First-principles data

scalar-relativistic LDA predicts that an isolated pair of neutral B and Co atoms (lowest electronic state found, relative to the separate atoms) (remark: not checked against measurements) has a two-body interaction energy at 1.4 Å separation of -4.016 eV.
scalar-relativistic PBE0 predicts that a free pair of neutral fluorine and neon atoms (state: lowest found, energy reference: free atoms) (remark: not checked against measurements) has a two-body interaction energy at 2.2 Å separation of 0.059 eV and a two-body interaction energy at 2.4 Å separation of 0.014 eV.
scalar-relativistic MP2 gives an isolated pair of neutral Rb and Pb atoms (lowest electronic state found, relative to the separate atoms) (remark: not checked against measurements) a two-body interaction energy at 1 Å separation of 279.9 eV.
scalar-relativistic CCSD(T) predicts that an isolated pair of neutral Be and Ru atoms (lowest electronic state found, relative to the separate atoms) (remark: not checked against measurements) has a two-body interaction energy at 0.125 Å separation of 8158.4 eV, a two-body interaction energy at 0.15 Å separation of 5899.6 eV, a two-body interaction energy at 0.2 Å separation of 3461.3 eV, a two-body interaction energy at 0.25 Å separation of 2245.5 eV, a two-body interaction energy at 0.3 Å separation of 1510.8 eV and a two-body interaction energy at 0.35 Å separation of 1034.9 eV.
scalar-relativistic r2SCAN predicts that a free pair of neutral magnesium and platinum atoms (state: lowest found, energy reference: free atoms) (remark: not checked against measurements; lacks spin-orbit coupling, which matters here) has a two-body interaction energy at 1.5 Å separation of 9.879 eV, a two-body interaction energy at 1.6 Å separation of 5.316 eV, a two-body interaction energy at 1.8 Å separation of 0.349 eV, a two-body interaction energy at 2 Å separation of -1.647 eV and a two-body interaction energy at 2.2 Å separation of -2.246 eV.
scalar-relativistic r2SCAN gives a free pair of neutral antimony and tungsten atoms (state: lowest found, energy reference: free atoms) (remark: not checked against measurements) a two-body interaction energy at 0.4 Å separation of 8261.9 eV, a two-body interaction energy at 0.45 Å separation of 5703.5 eV, a two-body interaction energy at 0.5 Å separation of 4065.0 eV, a two-body interaction energy at 0.6 Å separation of 2217.6 eV, a two-body interaction energy at 0.7 Å separation of 1268.8 eV and a two-body interaction energy at 0.8 Å separation of 747.0 eV.
scalar-relativistic MP2 gives an isolated pair of neutral Te and Tl atoms (lowest electronic state found, relative to the separate atoms) (remark: not checked against measurements; lacks spin-orbit coupling, which matters here) a two-body interaction energy at 2 Å separation of 2.459 eV, a two-body interaction energy at 2.2 Å separation of -0.747 eV and a two-body interaction energy at 2.4 Å separation of -2.003 eV.
scalar-relativistic LDA predicts that an isolated pair of neutral B and P atoms (lowest electronic state found, relative to the separate atoms) (remark: not checked against measurements) has a two-body interaction energy at 0.7 Å separation of 79.79 eV, a two-body interaction energy at 0.8 Å separation of 51.54 eV, a two-body interaction energy at 0.9 Å separation of 33.01 eV, a two-body interaction energy at 1 Å separation of 19.74 eV, a two-body interaction energy at 1.1 Å separation of 10.30 eV and a two-body interaction energy at 1.2 Å separation of 3.952 eV.